At the ωB97M-V/SMD//B3LYP-D4 level, F⁻-mediated splitting of Ge(SiH₃)₃-OH (SiGe model cluster) at its Ge–O bond under aqueous conditions (3 further explicit waters, etchant at 1 mol/L, associative path) (remark: this method missed its lab check; rough, as its top isn't a saddle) shows a Gibbs energy of activation at 25 °C taken as the largest increase from the reactants or any preceding minimum of 80.2 kJ/mol, a log10 k (Eyring, per bond, k in s⁻¹, 25 °C, 1 M etchant) of -1.3 and a dilute-limit log k at 25 °C (k = second-order Eyring rate constant per bond in M⁻¹ s⁻¹) of -1.3.

According to ωB97M-V/SMD//B3LYP-D4, acidic H₃O⁺-promoted hydrolysis of Ge(OH)₃-GeH₃ in water breaking the Ge-Ge bond (cluster model of Ge) (3 further explicit waters, etchant at 1 mol/L, associative path) (remark: this method missed its lab check; probably too high, as the hydronium must stay beside the bond; ωB97M-V's barriers for Ge and SiGe are far above those from measured etch rates) has a Gibbs energy of activation at 25 °C taken as the largest increase from the reactants or any preceding minimum of 208.1 kJ/mol, a log10 k (Eyring, per bond, k in s⁻¹, 25 °C, 1 M etchant) of -23.7 and a dilute-limit log k at 25 °C (k = second-order Eyring rate constant per bond in M⁻¹ s⁻¹) of -23.7.